{"compound": "TaB2", "space_group": "I41/amd", "system": "(100) surface, 7.9 Å film", "method": "HSE06", "computed band gap [eV]": 0.00, "measured": "bulk TaB2 (phase not stated): band gap = 0 eV (metallic, no gap)"}